compound & space group & method & atomic volume [Å^3/atom] \\
\hline
InAlTe2 & R3m & LDA & 27.1 \\